Relaxed structures from a DFT study of interstitial Ar at the 30° Shockley partial in Si (Fd-3m)

They can include metastable forms and reference structures, such as a clean host or a free molecule. Learned potentials proposed many of the starting structures, and made any amorphous part.

The defect in the perfect supercell (ArSi576, charge +2), relaxed in r2SCAN:
577
Lattice="20.0042 -18.8602 0 20.0042 18.8602 0 0 0 15.3993" pbc="T T T"
Si 20.004 -16.496 0.003
Si 22.228 -15.719 0.003
Si 22.225 -13.361 0.003
Si 15.565 -13.332 0.002
Si 17.791 -12.559 0.002
Si 24.449 -12.584 0.003
Si 11.113 -10.199 0.001
Si 17.788 -10.205 0.001
Si 24.446 -10.224 0.003
Si 13.338 -9.421 0.001
Si 20.013 -9.427 0.001
Si 26.672 -9.448 0.004
Si 13.338 -7.067 0.001
Si 20.014 -7.072 0.001
Si 26.682 -7.083 0.001
Si 8.886 -6.286 0.001
Si 15.563 -6.288 0.001
Si 22.238 -6.287 0.002
Si 28.92 -6.313 0.018
Si 8.886 -3.932 0.001
Si 15.563 -3.933 0.001
Si 22.233 -3.93 0.002
Si 35.539 -3.907 0.02
Si 11.111 -3.153 0.001
Si 17.787 -3.152 0.001
Si 4.435 -3.147 0.001
Si 24.453 -3.14 0.005
Si 4.437 -0.793 0.001
Si 11.111 -0.799 0.001
Si 17.787 -0.797 0
Si 24.451 -0.782 0
Si 37.785 -0.772 0.004
Si 31.11 -0.665 0.012
Si 0.002 0.004 0.003
Si 6.661 -0.015 0.001
Si 13.337 -0.02 0.001
Si 20.008 -0.006 0
Si 26.669 0.015 0.003
Si 33.358 0.068 0.018
Si 6.658 2.339 0.002
Si 13.338 2.333 0.002
Si 20.007 2.35 0
Si 26.67 2.373 0.001
Si 33.344 2.418 0.007
Si 8.884 3.112 0.002
Si 15.564 3.107 0.002
Si 22.227 3.142 0
Si 28.883 3.183 0.007
Si 35.575 3.176 0.005
Si 8.878 5.464 0.005
Si 15.571 5.459 0.006
Si 22.227 5.499 0
Si 28.889 5.534 0.002
Si 11.11 6.222 0.007
Si 17.784 6.268 0.001
Si 24.446 6.29 0
Si 31.116 6.308 0.002
Si 11.094 8.572 0.017
Si 17.784 8.626 0.002
Si 24.446 8.647 0.001
Si 13.342 9.31 0.009
Si 20.003 9.423 0
Si 26.666 9.438 0.001
Si 20.001 11.78 0.006
Si 26.666 11.792 0.001
Si 22.221 12.571 0.002
Si 22.216 14.927 0.002
Si 17.772 15.723 0.002
Si 31.06 -3.04 0.113
Si 13.395 11.686 0.115
Si 18.896 -15.709 1.928
Si 18.894 -13.352 1.927
Si 25.557 -13.371 1.927
Si 14.451 -12.556 1.928
Si 21.118 -12.573 1.927
Si 14.45 -10.202 1.927
Si 21.117 -10.217 1.927
Si 27.778 -10.237 1.929
Si 9.999 -9.42 1.926
Si 16.676 -9.425 1.927
Si 23.34 -9.435 1.928
Si 9.999 -7.066 1.926
Si 16.677 -7.07 1.926
Si 23.346 -7.078 1.926
Si 12.225 -6.287 1.927
Si 18.902 -6.291 1.926
Si 25.571 -6.293 1.93
Si 5.547 -3.929 1.926
Si 12.225 -3.933 1.926
Si 18.901 -3.937 1.925
Si 25.565 -3.935 1.926
Si 32.254 -3.922 1.948
Si 14.45 -3.153 1.926
Si 27.79 -3.15 1.929
Si 7.773 -3.149 1.926
Si 21.122 -3.147 1.927
Si 1.109 -0.785 1.928
Si 7.774 -0.795 1.926
Si 14.45 -0.799 1.926
Si 21.12 -0.79 1.925
Si 27.785 -0.784 1.919
Si 34.456 -0.761 1.935
Si 3.332 -0.003 1.927
Si 9.999 -0.017 1.926
Si 16.675 -0.019 1.926
Si 23.341 0.001 1.926
Si 36.679 0.017 1.93
Si 9.998 2.336 1.928
Si 16.677 2.335 1.927
Si 3.331 2.353 1.927
Si 23.339 2.358 1.925
Si 30.001 2.409 1.931
Si 36.677 2.375 1.928
Si 5.554 3.132 1.927
Si 12.225 3.11 1.929
Si 18.895 3.132 1.925
Si 25.558 3.151 1.926
Si 32.228 3.178 1.935
Si 12.226 5.462 1.935
Si 18.895 5.489 1.926
Si 25.559 5.509 1.925
Si 32.229 5.531 1.929
Si 14.452 6.233 1.93
Si 7.776 6.266 1.928
Si 21.114 6.283 1.925
Si 27.777 6.306 1.928
Si 21.113 8.64 1.926
Si 27.779 8.66 1.926
Si 9.997 9.401 1.934
Si 16.669 9.424 1.919
Si 23.333 9.431 1.925
Si 16.665 11.79 1.93
Si 23.331 11.787 1.928
Si 18.889 12.575 1.927
Si 25.552 12.577 1.925
Si 18.883 14.934 1.93
Si 21.108 15.718 1.926
Si 29.998 -7.101 1.951
Si 32.203 -6.296 1.95
Si 34.46 -3.119 1.951
Si 29.986 0.058 1.955
Si 14.466 8.584 1.953
Si 17.79 -3.158 3.85
Si 17.79 -0.805 3.846
Si 24.454 -0.788 3.849
Si 31.123 -0.775 3.846
Si 20.008 -0.008 3.849
Si 26.674 0.002 3.85
Si 20.008 2.349 3.848
Si 26.672 2.363 3.848
Si 22.227 3.142 3.848
Si 22.227 5.499 3.848
Si 17.781 6.278 3.848
Si 24.445 6.291 3.848
Si 17.779 8.638 3.849
Si 24.445 8.648 3.849
Si 13.331 9.416 3.845
Si 20 9.428 3.849
Si 26.663 9.446 3.846
Si 26.663 11.798 3.85
Si 20.004 -18.856 3.852
Si 20.004 -16.499 3.852
Si 22.227 -15.718 3.851
Si 22.226 -13.362 3.852
Si 15.56 -13.347 3.851
Si 17.785 -12.568 3.851
Si 24.449 -12.581 3.852
Si 11.112 -10.2 3.851
Si 17.785 -10.212 3.851
Si 24.45 -10.224 3.852
Si 13.337 -9.422 3.851
Si 20.009 -9.431 3.852
Si 26.672 -9.441 3.854
Si 13.339 -7.068 3.851
Si 20.013 -7.075 3.851
Si 26.673 -7.083 3.858
Si 8.885 -6.284 3.85
Si 15.565 -6.29 3.851
Si 22.236 -6.29 3.852
Si 28.892 -6.294 3.87
Si 8.885 -3.93 3.851
Si 15.565 -3.936 3.85
Si 22.235 -3.934 3.851
Si 28.899 -3.936 3.856
Si 35.566 -3.926 3.87
Si 11.111 -3.151 3.851
Si 4.437 -3.144 3.851
Si 24.457 -3.146 3.854
Si 31.116 -3.141 3.869
Si 4.44 -0.789 3.852
Si 11.112 -0.797 3.851
Si 37.785 -0.779 3.854
Si 6.664 -0.008 3.851
Si 13.338 -0.02 3.851
Si 33.34 0.02 3.856
Si 6.665 2.348 3.851
Si 13.339 2.334 3.852
Si 33.341 2.378 3.852
Si 8.889 3.127 3.851
Si 15.562 3.116 3.851
Si 28.886 3.169 3.857
Si 35.565 3.157 3.853
Si 8.889 5.484 3.852
Si 15.567 5.473 3.856
Si 28.891 5.525 3.851
Si 11.112 6.263 3.852
Si 31.114 6.306 3.852
Si 11.113 8.621 3.856
Si 13.337 11.782 3.869
Si 19.997 11.786 3.854
Si 15.555 12.576 3.857
Si 22.219 12.574 3.851
Si 22.217 14.931 3.852
Si 17.781 15.724 3.858
Si 18.894 -15.712 5.776
Si 18.894 -13.355 5.775
Si 25.559 -13.368 5.776
Si 14.449 -12.562 5.775
Si 21.118 -12.574 5.776
Si 14.45 -10.206 5.775
Si 21.119 -10.218 5.776
Si 27.783 -10.23 5.777
Si 9.997 -9.417 5.773
Si 16.674 -9.427 5.775
Si 23.342 -9.434 5.777
Si 9.999 -7.064 5.774
Si 16.678 -7.072 5.776
Si 23.344 -7.077 5.779
Si 30.009 -7.087 5.788
Si 12.225 -6.286 5.774
Si 18.904 -6.291 5.777
Si 25.565 -6.291 5.783
Si 32.225 -6.29 5.798
Si 5.546 -3.928 5.777
Si 12.225 -3.933 5.774
Si 18.903 -3.937 5.776
Si 25.568 -3.933 5.78
Si 32.233 -3.929 5.798
Si 14.45 -3.156 5.774
Si 7.771 -3.148 5.776
Si 21.126 -3.148 5.777
Si 27.788 -3.142 5.781
Si 34.448 -3.132 5.788
Si 1.107 -0.785 5.777
Si 7.775 -0.793 5.775
Si 14.452 -0.803 5.773
Si 21.12 -0.792 5.773
Si 27.786 -0.784 5.775
Si 34.453 -0.774 5.778
Si 3.33 -0.002 5.776
Si 10 -0.013 5.775
Si 16.678 -0.028 5.769
Si 23.34 -0.001 5.772
Si 30.003 0.011 5.767
Si 36.675 0.01 5.777
Si 10 2.342 5.774
Si 16.683 2.323 5.764
Si 3.331 2.354 5.776
Si 23.338 2.357 5.772
Si 30.007 2.375 5.771
Si 36.675 2.368 5.776
Si 5.555 3.135 5.775
Si 12.225 3.121 5.773
Si 18.896 3.133 5.771
Si 25.556 3.148 5.771
Si 32.227 3.163 5.774
Si 12.226 5.478 5.773
Si 18.897 5.493 5.771
Si 25.558 5.507 5.771
Si 32.228 5.52 5.774
Si 7.778 6.273 5.776
Si 14.447 6.266 5.771
Si 21.116 6.284 5.772
Si 27.77 6.318 5.764
Si 14.45 8.63 5.767
Si 21.113 8.641 5.772
Si 27.775 8.669 5.769
Si 10 9.414 5.778
Si 16.668 9.424 5.774
Si 23.333 9.432 5.773
Si 16.666 11.783 5.782
Si 23.328 11.789 5.778
Si 18.886 12.574 5.78
Si 25.55 12.577 5.776
Si 18.888 14.932 5.783
Si 21.11 15.718 5.779
Si 20.003 -18.857 7.702
Si 20.004 -16.5 7.7
Si 22.227 -15.718 7.7
Si 22.227 -13.362 7.7
Si 15.561 -13.345 7.699
Si 17.785 -12.566 7.699
Si 24.449 -12.58 7.7
Si 11.112 -10.196 7.696
Si 17.786 -10.21 7.7
Si 24.451 -10.223 7.701
Si 13.338 -9.419 7.698
Si 20.01 -9.43 7.7
Si 26.674 -9.44 7.701
Si 13.339 -7.066 7.699
Si 20.015 -7.074 7.704
Si 26.677 -7.082 7.707
Si 8.885 -6.285 7.7
Si 15.564 -6.288 7.7
Si 22.24 -6.289 7.707
Si 28.897 -6.293 7.709
Si 8.885 -3.932 7.7
Si 15.564 -3.934 7.7
Si 22.239 -3.932 7.704
Si 28.9 -3.933 7.71
Si 35.56 -3.927 7.708
Si 11.111 -3.153 7.699
Si 17.789 -3.153 7.7
Si 4.434 -3.146 7.704
Si 24.462 -3.143 7.706
Si 31.115 -3.139 7.726
Si 4.439 -0.79 7.7
Si 11.112 -0.8 7.697
Si 17.789 -0.799 7.698
Si 24.45 -0.785 7.698
Si 31.12 -0.768 7.692
Si 37.784 -0.779 7.702
Si 6.664 -0.009 7.7
Si 13.337 -0.023 7.696
Si 20.009 -0.007 7.698
Si 26.667 0.007 7.694
Si 33.339 0.023 7.697
Si 6.664 2.347 7.699
Si 13.34 2.329 7.692
Si 20.008 2.35 7.696
Si 26.669 2.369 7.696
Si 33.341 2.381 7.697
Si 8.888 3.126 7.699
Si 15.569 3.095 7.682
Si 22.227 3.142 7.697
Si 28.874 3.2 7.667
Si 35.565 3.158 7.699
Si 15.579 5.441 7.667
Si 8.888 5.482 7.698
Si 22.227 5.499 7.697
Si 28.884 5.546 7.682
Si 11.113 6.26 7.696
Si 17.784 6.272 7.695
Si 24.446 6.291 7.696
Si 31.114 6.311 7.692
Si 11.115 8.618 7.696
Si 17.786 8.634 7.694
Si 24.445 8.648 7.698
Si 13.333 9.409 7.692
Si 20.004 9.425 7.698
Si 26.665 9.44 7.698
Si 13.338 11.78 7.727
Si 19.991 11.783 7.706
Si 26.665 11.794 7.7
Si 15.553 12.574 7.71
Si 22.215 12.573 7.704
Si 22.213 14.929 7.707
Si 17.776 15.723 7.707
Si 29.958 0.127 9.535
Si 14.495 8.515 9.535
Si 18.897 -15.708 9.624
Si 18.896 -13.351 9.624
Si 25.556 -13.372 9.623
Si 14.452 -12.55 9.62
Si 21.119 -12.571 9.624
Si 14.451 -10.198 9.623
Si 21.119 -10.215 9.625
Si 27.78 -10.237 9.624
Si 9.999 -9.42 9.623
Si 16.677 -9.422 9.624
Si 23.342 -9.432 9.625
Si 9.999 -7.066 9.624
Si 16.677 -7.068 9.625
Si 23.354 -7.074 9.633
Si 30.011 -7.103 9.626
Si 12.225 -6.287 9.624
Si 18.902 -6.288 9.626
Si 25.583 -6.287 9.637
Si 5.547 -3.932 9.626
Si 12.225 -3.933 9.624
Si 18.901 -3.933 9.625
Si 25.576 -3.928 9.635
Si 7.772 -3.151 9.625
Si 14.45 -3.153 9.624
Si 21.123 -3.145 9.625
Si 27.803 -3.138 9.637
Si 34.447 -3.117 9.626
Si 1.107 -0.788 9.625
Si 7.773 -0.798 9.624
Si 14.451 -0.799 9.623
Si 21.12 -0.789 9.624
Si 27.781 -0.769 9.622
Si 34.453 -0.757 9.621
Si 3.33 -0.005 9.625
Si 9.998 -0.022 9.622
Si 16.675 -0.019 9.622
Si 23.34 0.002 9.623
Si 36.677 0.018 9.624
Si 9.997 2.331 9.62
Si 16.677 2.335 9.618
Si 3.33 2.352 9.624
Si 23.338 2.359 9.622
Si 36.678 2.376 9.623
Si 29.986 2.459 9.586
Si 5.553 3.131 9.624
Si 12.223 3.102 9.617
Si 18.895 3.131 9.621
Si 25.557 3.153 9.62
Si 32.227 3.189 9.61
Si 12.226 5.452 9.609
Si 18.896 5.488 9.62
Si 25.558 5.51 9.621
Si 32.23 5.539 9.617
Si 14.467 6.183 9.586
Si 7.776 6.264 9.623
Si 21.115 6.281 9.622
Si 27.776 6.306 9.618
Si 21.114 8.639 9.623
Si 27.778 8.66 9.622
Si 10 9.397 9.621
Si 16.672 9.41 9.622
Si 23.334 9.429 9.624
Si 16.65 11.778 9.637
Si 23.331 11.786 9.625
Si 18.877 12.568 9.635
Si 25.553 12.574 9.625
Si 18.871 14.927 9.636
Si 21.099 15.715 9.633
Si 32.223 -6.316 9.675
Si 32.234 -3.902 9.674
Si 20.002 -16.5 11.548
Si 22.227 -15.72 11.548
Si 22.226 -13.36 11.548
Si 15.568 -13.323 11.546
Si 17.793 -12.554 11.549
Si 24.451 -12.581 11.548
Si 11.112 -10.199 11.549
Si 17.79 -10.201 11.549
Si 24.45 -10.219 11.548
Si 13.338 -9.421 11.549
Si 26.676 -9.439 11.546
Si 13.338 -7.067 11.55
Si 8.886 -6.286 11.55
Si 8.886 -3.932 11.55
Si 15.563 -3.933 11.55
Si 11.111 -3.153 11.55
Si 17.788 -3.152 11.55
Si 31.045 -2.825 11.457
Si 11.112 -0.799 11.549
Si 17.787 -0.797 11.548
Si 24.451 -0.781 11.549
Si 37.781 -0.781 11.547
Si 31.074 -0.519 11.466
Si -0.001 -0.001 11.549
Si 6.66 -0.018 11.549
Si 13.337 -0.021 11.548
Si 20.008 -0.006 11.549
Si 26.669 0.018 11.545
Si 33.354 0.091 11.528
Si 6.656 2.335 11.548
Si 13.338 2.333 11.546
Si 20.007 2.35 11.548
Si 26.669 2.376 11.546
Si 33.351 2.434 11.539
Si 8.881 3.103 11.546
Si 15.564 3.108 11.546
Si 22.227 3.142 11.548
Si 28.883 3.182 11.54
Si 35.58 3.188 11.544
Si 8.873 5.453 11.543
Si 15.57 5.459 11.539
Si 22.226 5.499 11.548
Si 28.889 5.534 11.546
Si 11.102 6.206 11.538
Si 17.784 6.265 11.546
Si 24.446 6.29 11.548
Si 31.116 6.308 11.547
Si 11.1 8.55 11.527
Si 17.785 8.623 11.544
Si 24.446 8.647 11.549
Si 13.379 9.164 11.466
Si 20.003 9.421 11.549
Si 26.666 9.438 11.548
Si 13.408 11.471 11.461
Si 26.666 11.792 11.55
Si 20.014 -9.424 11.55
Si 20.014 -7.07 11.551
Si 26.704 -7.069 11.567
Si 15.563 -6.287 11.55
Si 22.238 -6.285 11.553
Si 28.952 -6.296 11.565
Si 22.233 -3.929 11.551
Si 28.927 -3.899 11.586
Si 35.507 -3.926 11.562
Si 4.435 -3.15 11.551
Si 24.454 -3.138 11.551
Si 4.436 -0.796 11.55
Si 20 11.779 11.551
Si 15.528 12.539 11.586
Si 22.22 12.569 11.551
Si 22.215 14.926 11.553
Si 17.749 15.709 11.566
Ar 32.203 -5.111 12.846
Si 18.92 -15.681 13.475
Si 25.532 -13.4 13.475
Si 18.908 -13.331 13.475
Si 14.452 -12.553 13.475
Si 21.13 -12.561 13.475
Si 27.712 -10.313 13.472
Si 14.451 -10.2 13.475
Si 21.125 -10.207 13.475
Si 9.999 -9.42 13.474
Si 16.676 -9.423 13.475
Si 23.348 -9.428 13.475
Si 29.917 -7.287 13.505
Si 9.999 -7.066 13.475
Si 16.676 -7.068 13.475
Si 23.351 -7.072 13.477
Si 12.225 -6.287 13.475
Si 18.901 -6.288 13.476
Si 25.575 -6.284 13.48
Si 5.548 -3.932 13.476
Si 12.225 -3.933 13.475
Si 18.9 -3.933 13.475
Si 25.558 -3.927 13.478
Si 7.773 -3.151 13.475
Si 14.45 -3.153 13.475
Si 21.122 -3.145 13.476
Si 27.772 -3.118 13.476
Si 34.54 -2.943 13.503
Si 32.208 -2.813 13.537
Si 1.101 -0.792 13.476
Si 7.773 -0.797 13.475
Si 14.45 -0.799 13.474
Si 21.119 -0.788 13.474
Si 27.778 -0.76 13.473
Si 34.513 -0.605 13.473
Si 3.324 -0.013 13.475
Si 9.998 -0.02 13.475
Si 16.675 -0.019 13.474
Si 23.34 0.003 13.474
Si 29.98 0.082 13.466
Si 36.742 0.091 13.472
Si 3.319 2.341 13.475
Si 9.997 2.334 13.474
Si 16.677 2.335 13.473
Si 23.338 2.36 13.474
Si 29.996 2.428 13.477
Si 36.702 2.431 13.474
Si 5.541 3.11 13.474
Si 12.223 3.107 13.474
Si 18.895 3.131 13.473
Si 25.558 3.153 13.474
Si 32.23 3.182 13.473
Si 12.223 5.459 13.473
Si 18.896 5.488 13.473
Si 25.558 5.51 13.474
Si 32.23 5.534 13.474
Si 7.75 6.208 13.473
Si 14.457 6.214 13.477
Si 21.115 6.281 13.474
Si 27.777 6.306 13.473
Si 14.473 8.561 13.465
Si 21.114 8.638 13.474
Si 27.779 8.66 13.474
Si 9.938 9.238 13.472
Si 16.676 9.4 13.473
Si 23.334 9.429 13.474
Si 12.249 11.45 13.541
Si 16.682 11.759 13.477
Si 23.332 11.785 13.476
Si 18.895 12.567 13.479
Si 25.554 12.573 13.475
Si 18.878 14.924 13.48
Si 21.103 15.712 13.477
Si 28.882 -3.935 15.38
Si 15.574 12.575 15.382
